lone Ru adatom on 1.5% biaxially compressed Cu(100) by transition-state theory on RPBE with r2SCAN+rVV10's prefactor (remark: not checked against measurements) => rate constant k<sub>hop</sub>(25 °C) per path, easiest direction 1.3 s⁻¹, rate constant k<sub>hop</sub>(100 °C) per path, easiest direction 410 s⁻¹, rate constant k<sub>hop</sub>(250 °C) per path, easiest direction 300000 s⁻¹, rate constant k<sub>hop</sub>(400 °C) per path, easiest direction 1.1e+07 s⁻¹
isolated Mo adatom on Ta(110) by transition-state theory on RPBE with r2SCAN+rVV10's prefactor (remark: the same calculation in r2SCAN+rVV10 missed its lab check on barriers) => rate constant k<sub>hop</sub>(25 °C) per path, easiest direction 140 s⁻¹, rate constant k<sub>hop</sub>(100 °C) per path, easiest direction 16000 s⁻¹, rate constant k<sub>hop</sub>(250 °C) per path, easiest direction 3.8e+06 s⁻¹, rate constant k<sub>hop</sub>(400 °C) per path, easiest direction 7.7e+07 s⁻¹
one Si adatom on TiN(111) fully covered with NH at the bulk-continuation N sites by transition-state theory on r2SCAN+rVV10 (remark: this method missed its lab check on barriers; an idealized termination) => rate constant k<sub>hop</sub>(25 °C) per path, easiest direction 0.061 s⁻¹, rate constant k<sub>hop</sub>(100 °C) per path, easiest direction 42 s⁻¹, rate constant k<sub>hop</sub>(250 °C) per path, easiest direction 73000 s⁻¹, rate constant k<sub>hop</sub>(400 °C) per path, easiest direction 4.5e+06 s⁻¹
single Ag adatom on 1 ML pseudomorphic Ag/Mo(110) by transition-state theory on r2SCAN+rVV10 (remark: not checked against measurements; the clean slab's structure differs between functionals; the added element's arrangement is assumed) => rate constant k<sub>hop</sub>(25 °C) per path, easiest direction 2.9e+08 s⁻¹, rate constant k<sub>hop</sub>(100 °C) per path, easiest direction 1.6e+09 s⁻¹, rate constant k<sub>hop</sub>(250 °C) per path, easiest direction 1.1e+10 s⁻¹, rate constant k<sub>hop</sub>(400 °C) per path, easiest direction 3.4e+10 s⁻¹